First-principles data

With AM05, we obtain for TaNb2WCo8 (P3m1, no. 156) (remark: doubtful: it includes the strain energy of another functional's geometry) a ΔEf of -0.16 eV/atom. With DFT (LDA), we obtain for Cd3ZnSe4 (P-43m, no. 215) (constrained to the Cd3ZnS4 lattice) a directional harmonic mean hole mass ⟨1/mh*⟩⁻¹ of 0.173 m₀. With SOGGA, we obtain for Pt2GeSn (Fdd2, no. 43) a DOS within ~0.4 eV of EF of 0.387 states/eV per atom. With r²SCAN+rVV10, we obtain for Sc4ZrFe5 (P4/mmm, no. 123) (remark: doubtful: the cell's symmetry or starting geometry may have kept it from a lower structure) a DOS within ~0.2 eV of EF of 1.325 states/eV per atom. With DFT-HSE06, we obtain for Cu4BeZnGe2Se6Te2 (Pm) a calculated smallest valence-to-conduction band gap at the same k-point of 0.484 eV. With DFT (LDA), we obtain for YBrClI (P-1) (+1% uniaxial strain along [010]) a calculated smallest valence-to-conduction band gap at the same k-point of 2.529 eV. Calculations on Ti5Mo4Ru (P4/mmm) with MACE-MPA-0 (machine-learned potential) yield an atomic volume of 15.6 Å^3/atom. Calculations on V2CrFe (Fm-3m) (+3% shear strain between [110] and [001]) with DFT-PBEsol yield a calculated energy band gap of 0.00 eV. Calculations on thoreaulite (Ta2SnO6) (under uniaxial strain of -1% in the [010] direction) with DFT-HSE06 yield a calculated energy band gap of 3.10 eV. Calculations on BaSr2Ti3O9 (P-3m1) (+0.8% biaxial strain in the (0001) plane) with DFT-PBEsol yield an atomic volume of 12.2 Å^3/atom. Calculations on Sn2H2Cl4 (P21/c, no. 14) (at 1 GPa) with GLLB-SC yield a directional harmonic mean hole mass ⟨1/mh*⟩⁻¹ of 1.646 m₀. Calculations on WCu7 (Fm-3m, no. 225) with rVV10 yield a ΔEf of 0.33 eV/atom.